With r²SCAN+rVV10, we obtain for CsBeCl3 (C2/m) a distance to the next valence band of 0.00 eV. With r²SCAN+rVV10, we obtain for C16H4N2S2F6 (P-1) a distance to the next valence band of 0.82 eV. With r²SCAN+rVV10, we obtain for Pb2CeCl8 (C2/m) a distance to the next valence band of 0.13 eV. Calculations on C6H16CdN2O11 (C2/c) with r²SCAN+rVV10 yield a distance to the next valence band of 0.00 eV. With r²SCAN+rVV10, we obtain for C6H8N2O2 (P21/c) a distance to the next valence band of 0.00 eV. Calculations on K2AuP (Cmcm) with r²SCAN+rVV10 yield a distance to the next valence band of 0.58 eV. With r²SCAN+rVV10, we obtain for C7H13NO8 (P21) a distance to the next valence band of 0.00 eV. With r²SCAN+rVV10, we obtain for Fr2NaYCl6 (Fm-3m) a distance to the next valence band of 0.00 eV. Calculations on Zn2WMoN4 (P-6m2) with DFT (r2SCAN) yield a distance to the next valence band of 1.05 eV. With DFT (r2SCAN), we obtain for BiCdS2Cl (Pnma) a distance to the next valence band of 0.00 eV. Calculations on HgZnO2 (Pna21) with DFT (r2SCAN) yield a distance to the next valence band of 0.00 eV. With DFT (r2SCAN), we obtain for Zn3In2O6 (P1) a distance to the next valence band of 0.00 eV. Calculations on C18H9N5 (P-1) with r²SCAN+rVV10 yield a distance to the next valence band of 0.00 eV. Calculations on CuInHfS3 (Cmcm) with DFT (r2SCAN) yield a distance to the next valence band of 0.05 eV. With r²SCAN+rVV10, we obtain for Cu2WTe4 (P-42m) a distance to the next valence band of 0.04 eV. With r²SCAN+rVV10, we obtain for PbInSeI (R3m) a distance to the next valence band of 1.95 eV.